Calculated properties

At the DD-PBE0 on HSE06 geometries level, the Mg(Si)-Be(Si) complex in 4H-SiC in P63mc, no. 186 (4H polytype, charge -1, spin 1/2, on the hexagonal site of Si and the hexagonal site of Si, about C1 symmetry, nucleus: Si with 4 C at 1.84 to 1.91 Å, 1.87 Å from the atom with the most spin) (remark: may be spin-contaminated; the isotropic part lacks core polarization) shows an A_iso(²⁹Si) of 26.7 MHz and an axial spin-dipolar term b of the ²⁹Si A-tensor (A∥ = a_iso + 2b) of -2.10 MHz.
At the PBE0-D3(BJ) on r2SCAN+rVV10 geometries level, the reaction Si-O + HCl → Si-Cl + H-O of one molecule with one Si-O bond in amorphous SiOCN with 11 at.% H (Si40O40N18C10H14 model) (at one 1.66 Å bond picked as typical, with the attacked Si bonded to 2 O, 1 N and 1 C, and the leaving O to 2 Si at an angle of 120° to the bond) (remark: the glass is a bond-switching model) shows a calculated band gap E_g at Γ of the pristine host (no molecule present) of 6.04 eV, a calculated E_g(Γ) of the cell in the reactant complex of 6.02 eV and a calculated Γ-point band gap of the product supercell of 6.16 eV.
According to optB88-vdW//rev-vdW-DF2, the reaction cyclo[C(O)CHCH2CHCHCHCHCH]* + O* → cyclo[C(O)CCH2CHCHCHCHCH]* + OH* on Rh(100) (remark: the same calculation in rev-vdW-DF2 missed its lab check) has an E_act vs. separately adsorbed reactants of 1.03 eV.
At the r2SCAN-D4//ωB97X-D3(BJ) level, the gas-phase reaction of Co(CH2CHCH2)(CO)3 with (CH3)3CNH2 to form Co((CH3)3CNH)(CO)3 by proton transfer and CH3CHCH2 elimination (remark: the same calculation in ωB97M-V missed its lab check on activation energies; the saddle lies below the separated products) shows a H(TS) − H(separated reactants) at 298 K on the singlet (S = 0) surface of 89.7 kJ mol⁻¹.
According to DFT-r2SCAN, an O atom (bonded to 3 In and 1 Ga; 2.42 Å from the defect) at interstitial H (charge -1; as H on metal; nearest metals In at 1.9 Å, In at 2.1 Å, Ga at 2.3 Å, Ga at 2.6 Å and In at 2.8 Å) in a-InGaZnO (In:Ga:Zn = 10:1:1) (remark: not checked against measurements; a learned potential made the glass; usually not the lowest form at this charge; without the cell's charged background, about 0.2 eV higher per unit of positive charge; with the core hole its sign may differ) has an initial-state O 1s core-level shift (CLS) from the mean O binding energy in the defect-free film of 0.06 eV and an initial-state ΔBE(O 1s) vs. the same atom without the defect of -0.32 eV.
At the HISS level, near-interface H interstitial in Si3N4/Si(111) (5.8 Å into the Si from interface 1, bonded to 2 Si at charge +1, bonded to 1 Si at charge -1) (remark: one site in one model; shallow levels aren't counted) shows a charge state of lowest formation energy with E_F at the silicon valence band edge of 1 e and a q(E_F = E_C), Si of -1 e.
At the PW6B95-D3(BJ)//ωB97X-D3(BJ) level, the gas-phase ligand exchange Ti(CH3)2Cp2 + SiH3N(CH3)2 → Ti(N(CH3)2)(CH3)Cp2 + SiH3CH3 (remark: not checked against measurements) shows a reaction enthalpy ΔH_r (298 K) of -33.8 kJ mol⁻¹.
According to LAK on r2SCAN geometries, an In atom (bonded to 4 O and 1 H; to 4 O without the defect; 2.01 Å from the defect) at interstitial H (charge -1; as H on metal; nearest metals Zn at 1.8 Å, In at 2.0 Å, In at 3.3 Å, In at 3.3 Å and In at 3.4 Å) in amorphous In-Zn oxide (In:Zn = 5:1) (remark: such values missed their lab check, which had only other elements; a learned potential made the glass; usually not the lowest form at this charge) has a C_Q(¹¹⁵In) of -208 MHz.
At the r2SCAN ΔSCF level, an O atom (neighbours In at 2.04 Å (which has 5 O), In at 2.07 Å (5 O), In at 2.13 Å (5 O); 3.8 Å from the defect) at an O vacancy with one H 2.2 Å away (charge -1; as H on metal; the missing O was bonded to 1 In, 1 Ga and 2 Zn; the metals nearest to the vacant site are Zn at 1.4 Å, Ga at 1.5 Å, Zn at 2.0 Å, In at 2.4 Å and Zn at 3.4 Å) in a-InGaZnO (In:Ga:Zn = 4:2:3) (remark: not checked against measurements; a learned potential made the glass; it may ionize in a larger cell; metals trap two of the electrons, and in HSE06 such forms are almost never as stable as charge +1; without the cell's charged background, about 0.2 eV higher per unit of positive charge) shows a XPS chemical shift ΔE_b of the O 1s level relative to its mean in the defect-free film of -0.28 eV.
According to rev-vdW-DF2, the reaction Ni(Me-amd)2* → Ni(CH3NC(CH3)NCH2)(Me-amd)* + H* on Ni/Si-terminated NiSi(111) precovered with 2.6 Si per nm² (1.54 nm² cell, Me-amd: N,N'-dimethylacetamidinate) (remark: the saddle has no imaginary mode on a rigid slab; DFT didn't follow the whole path) has a transition-state C–H bond length for the bond being broken of 2.26 angstrom, a net Bader charge of the adsorbate at the transition state of -0.77 e and a ZPE correction to E_a,fwd of -0.22 eV.
According to DD-PBE0, O_i in a-Ga-Zn-O (Ga:Zn = 1:2) (remark: a learned potential made the glass; not checked against measurements; it may sooner change its charge at some sites; a lower hop is often missed) has a standard deviation over sites of the lowest single-hop barrier (charge -2, the spare oxide ion moves on) of 0.38 eV.
According to r2SCAN+rVV10, the etch step (*N)2(*NH)GeF + HF(g) + H2O(g) → (*N)2GeF2···*NH2 + H2O(g) (HF adding across the Ge-N back bond (to *NH), with H2O as the proton's relay; Ge in place of the reacting Si atom) on β-Si3N4(0001) (NH2: 6.0 nm⁻², NH: 6.0 nm⁻²) (1.50 nm² cell) (remark: this method missed its lab check on barriers; a proton is already shared or passed in the adsorbed state) has an E_a (from the adsorbed state) of 1.16 eV and an overall E_a (max. rise from any state to a later one, incl. desorption) of 1.22 eV.
At the r2SCAN+rVV10 level, the reaction OH* + MeOH → OMe* + H2O (surface group's replacement) on rutile SnO2(110), hydroxylated with 4.7 terminal OH/nm² and 4.7 bridging OH/nm² (1.29 nm² cell) (remark: not checked against measurements; sensitive to the slab's thickness) shows an E_ads of the unreacted molecule (negative = bound) of -0.67 eV and an overall reaction energy, from separated reactants to separated products of 0.02 eV.
According to LAK on r2SCAN geometries, an O atom (bonded to 2 In and 2 Zn; 3.85 Å from the defect) at interstitial H (charge +1; as a hydroxyl; nearest metals Zn at 2.5 Å, In at 2.6 Å, In at 2.6 Å, In at 2.7 Å and In at 3.1 Å) in amorphous InZnO_x (In/Zn = 1/1) (remark: such values missed their lab check; a learned potential made the glass; includes a lasting rearrangement of the glass) has a ¹⁷O quadrupolar coupling constant C_Q of 2.10 MHz.
At the r2SCAN+rVV10 level, a shorted capacitor of polar (Pca21) ZrO2 (111) between Ru(0001) electrodes (6 cation planes thick, hcp Ru strained to fit the film, abrupt single-domain model, polarization counted from cubic fluorite, with 1/2 O added and 1/2 H added for each outermost cation at its top interface, polarized away from the top interface, at the interface that the polarization points away from) (remark: not checked against measurements) shows an areal density of contacts between hydrogen in the film and ruthenium in the electrode of 6.6 per nm², a closest H(film)···Ru(electrode) contact of 1.81 angstrom, a mean contact distance between the film's hydrogen and the electrode's ruthenium atoms of 1.86 angstrom, an areal density of contacts between oxygen in the film and ruthenium in the electrode of 17.5 per nm², a closest O(film)···Ru(electrode) contact of 2.01 angstrom and a mean contact distance between the film's oxygen and the electrode's ruthenium atoms of 2.17 angstrom.
At the optB88-vdW//rev-vdW-DF2 level, the reaction IrF2* → IrF* + F* on Ir(100) (remark: this method puts whole depositions too far uphill) shows a ΔE of reaction with adsorbates at infinite separation of -0.67 eV.
According to RPBE on r2SCAN geometries, Li interstitial in a-Ti37Al27C36 (relaxed from the largest voids, mean over sites) (remark: the same calculation in r2SCAN missed its lab check; a learned potential made the glass; an estimate, as the glass settled further at some sites; single hops understate the barrier to diffusion) has an E_sol(TS) of the lowest-barrier hop, ref. bulk Li of 1.16 eV.
According to r2SCAN ΔSCF, the Y(Al)-Be(Al) complex in AlN (charge -1, atom: N with 1 Be at 1.74 Å, 2 Al at 1.83 Å and 1 Y at 2.13 Å, 1.7 Å from the defect) (remark: such values missed their lab check) has a ΔE_B(N 1s) relative to the perfect crystal of -1.56 eV, an initial-state component of the nitrogen 1s XPS chemical shift, referenced to the defect-free host of -1.42 eV and a core-hole screening component of the nitrogen 1s XPS chemical shift vs. the defect-free crystal of -0.14 eV.
At the RPBE on r2SCAN geometries level, dissolved K in TiC in Fm-3m, no. 225 (rich limits set by the pure elements or spontaneous vacancies, ignoring other compounds) (remark: the same calculation in r2SCAN missed its lab check; this route is in doubt) shows an activation energy for Ti-vacancy-mediated diffusion at equilibrium under Ti-rich conditions, referenced to the most stable site of 4.64 eV and an activation energy for Ti-vacancy-mediated diffusion at equilibrium under C-rich conditions, referenced to the most stable site of 4.14 eV.
According to HISS, a •N≡Si2Ga dangling bond with an added H, near the interface of Si3N4 on polar-face GaN (1.1 Å into the amorphous Si3N4 from interface 1, the Ga face, (0001), of GaN against Si3N4) (remark: one site in one model; shallow levels aren't counted; a lower structure may be missing; a form with H as a separate proton is probably lower) has a stable charge state q for E_F anywhere in the GaN band gap of 0.00 e.
At the ωB97M-V//ωB97X-D3(BJ) level, gaseous Ge(iPr-amd) (name: (N,N'-diisopropylacetamidinato)germanium) (remark: not checked against measurements) shows an adiabatic ionization energy of 5.46 eV.
At the r2SCAN+rVV10 level, cation-codoped polar orthorhombic Hf0.5Zr0.5O2 containing Al (9.38% of cation sites) and V (9.38% of cation sites) (stress-free, one quasi-random Hf13Zr13Al3V3O64 cell) shows an effective coordination number (ECN) of Al of 4.9, an average bond length l_av of Al of 1.909 angstrom, an effective coordination number (ECN) of Hf of 6.2, an average bond length l_av of Hf of 2.106 angstrom, an effective coordination number (ECN) of Zr of 6.4 and an average bond length l_av of Zr of 2.125 angstrom.
At the r2SCAN ΔSCF level, the Si(Ga)-N(P) complex in GaP (charge -1, atom: Ga with 1 N at 1.95 Å and 3 P at 2.35 to 2.42 Å, 2.0 Å from the defect) (remark: such values missed their lab check, which had only other elements; one k-point can split like atoms by about 0.3 eV) shows a ΔE_B(Ga 2p) relative to the perfect crystal of -0.22 eV, an initial-state component of the gallium 2p XPS chemical shift, referenced to the defect-free host of -0.36 eV and a core-hole screening component of the gallium 2p XPS chemical shift vs. the defect-free crystal of 0.14 eV.
According to r2SCAN on r2SCAN+rVV10 geometries, a surface W atom (bonded to H and 10 W, and to C of the adsorbate; level with the adsorbate-free surface's top heavy atom; one of 2 alike) beside the adsorbed product of the step NMe2* → NMe* + CH3* (earlier: NMe2 is adsorbed alone) on uncovered (110) face of tungsten (coverage 0.88 per nm²) (remark: the product may have lower forms) has a ground-state Bader charge of W of 0.11 e and an atoms-in-molecules (AIM) charge on W with the core vacancy present and its charge counted of -0.46 e.
At the HSE06-D3(BJ)//r2SCAN+rVV10 level, the etch step *Ga + *OH + HBr(g) → *Ga-Br + H2O(g) (HBr turning OH into H2O) on GaN(0001), with OH on three in four of the top Ga atoms and H2O on the rest (1.05 nm² cell) (remark: not checked against measurements; a better way to the gas may need less; a higher saddle may lie on the way; other bonds change too; the polar slab has an unscreened field; the saddle covers only a later part of the step; the saddle may be that of another motion; the surface is metastable, as it has a lower form) shows an overall activation barrier including product desorption (maximum energy increase from any state to a subsequent one) of 0.31 eV.
At the RPBE level, diffusion of the Mo self-interstitial along the coincidence interface of tetragonal MoSi2(110) with Ta-terminated WC-type TaN(0001) (matched at 4:9 surface cells, rotated by 0.1°, TaN strained by 2.8% and 2.5%) (remark: the same calculation in r2SCAN missed its lab check; an idealized interface; may depend on the cell's width; the defect's lowest form includes an antisite, and might come apart; a path might leave an antisite behind) shows an energy barrier to migration along [-111] of 2.41 eV, a migration energy in the plane, orthogonal to [-111] of 2.56 eV, an excess migration barrier over bulk for the easiest direction of 1.15 eV and a migration barrier in the easiest direction minus the bulk's, plus the segregation energy of -2.19 eV.
At the HSE06 ΔSCF on r2SCAN geometries level, an In atom (neighbours O at 2.07, 2.11, 2.22 and 2.32 Å; H at 1.97 Å; nearest metal In at 3.33 Å; 1.97 Å from the defect) at an O vacancy holding one H (charge -1; as H on metal; the missing O was bonded to 4 In; nearest metals In at 2.0 Å, In at 2.3 Å, In at 2.3 Å, In at 2.3 Å and In at 3.6 Å) in amorphous InGaO_x (In/Ga = 3/1) (remark: not checked against measurements; a learned potential made the glass; it may ionize in a larger cell; metals trap two of the electrons, and in HSE06 such forms are almost never as stable as charge +1; without the cell's charged background, about 0.2 eV higher per unit of positive charge) shows a XPS chemical shift ΔE_b of the In 3d level relative to its mean in the defect-free film of 0.53 eV.
At the DFT-r2SCAN level, the oxygen vacancy with an added chlorine atom near the interface of monoclinic HfO2(001) deposited on amorphous SiO2 (0.7 Å into the monoclinic HfO2 from interface 1) (remark: one site in one model; the defect moves or rebonds away from this site; the same calculation in HSE06 missed its lab check) shows a thermodynamic transition level ε(+1/0) referenced to the valence band maximum of monoclinic HfO2 of 4.40 eV.
According to DFT-PBEsol, TaSi2 in P6222, no. 180 (C40 structure, in shear on (11-20) along [0001], other stresses relaxed) has a Cauchy shear stress τ under 1.4% shear deformation of 1.97 GPa, a Cauchy shear stress τ under 3.5% shear deformation of 4.90 GPa, a Cauchy shear stress τ under 7% shear deformation of 9.66 GPa, a Cauchy shear stress τ under 10.5% shear deformation of 14.1 GPa, a Cauchy shear stress τ under 14% shear deformation of 17.9 GPa and a Cauchy shear stress τ under 17.5% shear deformation of 20.7 GPa.
At the DFT-HSE06 level, substitutional carbon (C_O) with additional hydrogen near the a-SiO2/a-InGaZnO4 heterointerface (4.0 Å into the amorphous InGaZnO4 from interface 1) (remark: one site in one model; one charge is only metastable; the passivant doesn't stay bonded at the defect; includes a wider rearrangement of the stack; an unsure charge correction; its depth differs with its charge; this method missed its lab check) shows a thermodynamic transition level ε(+7/+6) relative to the valence band maximum of amorphous InGaZnO4 of 4.21 eV and a thermodynamic transition level ε(+5/+4) relative to the valence band maximum of amorphous InGaZnO4 of 5.20 eV.
At the r2SCAN+rVV10 level, the etch step (*Si)2(*SiH)Si• + F2(g) → (*Si)2(*SiH)SiF + F(g) (the dangling bond taking F from F2) on silicon (100) surface in the 2×1 reconstruction with one hydrogen atom at each end of every dimer (1.18 nm² cell) (remark: its k-points omit Γ, so the gap may be too wide) shows a pre-reaction highest occupied energy level of the slab with respect to vacuum of -5.11 eV and a vacuum-aligned LUMO level of the starting slab of -3.98 eV.
At the transition-state theory on r2SCAN+rVV10 level, isolated Ta_ad on Al(111) (biaxial tension, ε = 3%) (remark: not checked against measurements; the prefactor is assumed, and may be tenfold off; only a scale, as the barrier is under 3 kT) shows an adatom-surface atom exchange rate per path at 400 °C of 1e+12 s⁻¹.